compound; system; method; remark; Sb 3d5/2 core-level shift with respect to Sb bound to 3 Br atoms in gaseous SbBr3 [eV]
(101) face of alpha-cristobalite SiO2 carrying 4.9 hydroxyls per square nanometre as single silanols; "Sb atom (in BrHOSb; bonded to O and Br, and to O of the surface) of the adsorbed product of the step O-SbBr2* + H2O → O-SbBr(OH)* + HBr (earlier: SbBr3 binds at O-H and loses Br as HBr), θ = 0.61 nm⁻²"; HSE06 ΔSCF on r2SCAN+rVV10 geometries; "not checked against measurements; the product may have lower forms; less sure, as electrons probably drifted into a level that the hole pulls down"; -0.14